diamond-cubic Ge (space group Fd-3m), vacancy of Ge, at the measured lattice, charge -2, spin 1, about C3v symmetry, nucleus: Ge with 4 Ge at 2.45 to 2.51 Å, 2.51 Å from the atom with the most spin, mean of 6 alike by hybrid DFT (HSE06) (remark: the ground state is unsure; probably depends on the cell's size; sensitive to the k-mesh; rough, as it's sensitive to the k-mesh; the isotropic part lacks core polarization) → isotropic ⁷³Ge hyperfine coupling a -7.25 MHz, axial ⁷³Ge hyperfine coupling b (A∥ = a + 2b) -1.54 MHz
zinc-blende SiGe, Ge interstitial (Ge_{i}), an ordered alloy, charge +1, spin 1/2, about Cs symmetry, nucleus: Ge with 4 Si at 2.40 to 2.43 Å, 3.18 Å from the atom with the most spin, mean of 2 alike by hybrid DFT (HSE06) (remark: this charge is never the stable one; the isotropic part lacks core polarization) → isotropic ⁷³Ge hyperfine coupling a -14.2 MHz, axial ⁷³Ge hyperfine coupling b (A∥ = a + 2b) -0.61 MHz